NiRu₂Mo (P-6m2, no. 187), at 3 GPa | r²SCAN+rVV10 | N(E) within ~0.2 eV of EF 1.232 states/eV per atom | mean Fermi velocity ⟨vF⟩ 3.286 10⁵ m/s
Al₂CaSi₂ (P6₃/mmc, no. 194) | LDA | N(E) within ~0.2 eV of EF 0.194 states/eV per atom
SnGeTe₃ (R-3, no. 148) | rVV10 | N(E) within ~0.2 eV of EF 0.493 states/eV per atom
GaHg₂Y₃ (P4/mmm, no. 123) | LDA | N(E) within ~0.2 eV of EF 0.960 states/eV per atom
ZnBaGe (P6₃/mmc, no. 194), +2.4% biaxial strain in the (0001) plane | LDA | N(E) within ~0.2 eV of EF 0.213 states/eV per atom | energy relative to the unstrained structure 8.212 meV atom⁻¹ | average of the two in-plane principal stresses (tension taken as positive) 2.186 GPa
V3Zn (Cmmm) | SCAN | N(E) within ~0.2 eV of EF 0.930 states/eV per atom | mean Fermi velocity ⟨vF⟩ 3.309 10⁵ m/s
MoTiSi₄ (P4/mmm, no. 123) | r²SCAN | N(E) within ~0.2 eV of EF 0.309 states/eV per atom | isotropically averaged Drude plasma energy 4.475 eV | bare in-plane plasma frequency ωp,ab 4.901 eV | ħω_p,c 3.471 eV | (ρλ)_avg over directions 14.88 10⁻¹⁶ Ω m² | product of resistivity and electron mean free path in the ab plane 12.74 10⁻¹⁶ Ω m²
TiNbGe (Pmm2) | rSCAN | N(E) within ~0.2 eV of EF 0.524 states/eV per atom
La₂Ge₂Se (R-3m, no. 166), +2.25% shear strain between [0001] and [11-20] | r²SCAN | N(E) within ~0.2 eV of EF 0.351 states/eV per atom | energy relative to the unstrained structure 1.820 meV atom⁻¹ | τ_shear 0.996 GPa
Pd7Au (Fm-3m) | HISS+SOC | N(E) within ~0.2 eV of EF 1.274 states/eV per atom
InAuNi₂ (P4/mmm, no. 123), on the lattice of Pd2AuIn | GGA-PBEsol | N(E) within ~0.2 eV of EF 0.436 states/eV per atom | largest single-site spin moment (m_max) 0.000 μ_B
1T-PtSe₂ (P-3m1, no. 164), +1.5% shear strain between [11-20] and [0001] | HSE06+D3(BJ) (remark: doubtful: it relaxed to a cell whose proportions differ from the given one's by over 8%) | N(E) within ~0.2 eV of EF 0.175 states/eV per atom | mean Fermi velocity ⟨vF⟩ 3.918 10⁵ m/s | energy relative to the unstrained structure 0.788 meV atom⁻¹ | τ_shear 0.927 GPa
InCu (P63/mmc), at 10 GPa | GGA-PBEsol | N(E) within ~0.2 eV of EF 0.417 states/eV per atom | mean Fermi velocity ⟨vF⟩ 10.55 10⁵ m/s
Ta4W (R-3m) | r²SCAN | N(E) within ~0.2 eV of EF 0.991 states/eV per atom
MoCu4 (R-3m) | BEEF-vdW | N(E) within ~0.2 eV of EF 0.529 states/eV per atom
Pd₂VMg (P4/mmm, no. 123) | HSE06 | N(E) within ~0.2 eV of EF 0.469 states/eV per atom
AuAsTe4 (C2/m), at 6 GPa | r²SCAN+SOC | N(E) within ~0.2 eV of EF 0.426 states/eV per atom
NbV₂Sb (Ama2, no. 40) | r²SCAN | N(E) within ~0.2 eV of EF 0.542 states/eV per atom
Pt₂Mo (Immm, no. 71) | r²SCAN+SOC | N(E) within ~0.2 eV of EF 0.606 states/eV per atom | mean Fermi velocity ⟨vF⟩ 5.081 10⁵ m/s
MoTi₃CN₃ (R3m, no. 160) | optPBE-vdW | N(E) within ~0.2 eV of EF 0.420 states/eV per atom
AlCu (P4/mmm, no. 123) | HSE06 | N(E) within ~0.2 eV of EF 0.261 states/eV per atom | mean Fermi velocity ⟨vF⟩ 9.948 10⁵ m/s
V2MoCr (F-43m), +1.5% biaxial strain in the (001) plane | HSE12s | N(E) within ~0.2 eV of EF 0.788 states/eV per atom | mean Fermi velocity ⟨vF⟩ 5.286 10⁵ m/s | energy relative to the unstrained structure 6.119 meV atom⁻¹ | average of the two in-plane principal stresses (tension taken as positive) 5.320 GPa
FeS (P4/nmm, no. 129), +1% uniaxial strain along [100] | r²SCAN-L | N(E) within ~0.2 eV of EF 0.486 states/eV per atom | mean Fermi velocity ⟨vF⟩ 3.260 10⁵ m/s
Al₃Fe₅ (Im-3m, no. 229) | LDA (VWN) | N(E) within ~0.2 eV of EF 1.352 states/eV per atom | spin polarization near the Fermi level -36.64 % | largest single-site spin moment (m_max) 2.320 μ_B
GaIn₃Te₆ (R3, no. 146) | rSCAN | N(E) within ~0.2 eV of EF 0.140 states/eV per atom
Pb5Ge2Si3 (Imm2), on the lattice of Sn5Ge2Si3 | GGA-PBEsol | N(E) within ~0.2 eV of EF 0.197 states/eV per atom
RuNbSi (I4mm, no. 107) | r²SCAN+D3(BJ)-ATM | N(E) within ~0.2 eV of EF 0.566 states/eV per atom | mean Fermi velocity ⟨vF⟩ 4.136 10⁵ m/s | isotropically averaged Drude plasma energy 4.481 eV | bare in-plane plasma frequency ωp,ab 4.678 eV | ħω_p,c 4.060 eV | (ρλ)_avg over directions 11.26 10⁻¹⁶ Ω m²
TaTi₂Sb (P4/mmm, no. 123) | MS-PBEl | N(E) within ~0.2 eV of EF 0.728 states/eV per atom | mean Fermi velocity ⟨vF⟩ 3.455 10⁵ m/s
CsF2 (I4/mmm) | WC | N(E) within ~0.2 eV of EF 0.457 states/eV per atom | mean Fermi velocity ⟨vF⟩ 5.009 10⁵ m/s
NbPt3 (P63/mmc), on the lattice of NbIr3 | WC | N(E) within ~0.2 eV of EF 0.656 states/eV per atom
FeRuRhGe (F-43m) | LDA (VWN) | N(E) within ~0.2 eV of EF 0.870 states/eV per atom | mean Fermi velocity ⟨vF⟩ 2.019 10⁵ m/s | spin polarization near the Fermi level -65.94 % | largest single-site spin moment (m_max) 2.943 μ_B
ScIrZn2 (I4/mmm) | r²SCAN+SOC | N(E) within ~0.2 eV of EF 0.328 states/eV per atom | mean Fermi velocity ⟨vF⟩ 6.809 10⁵ m/s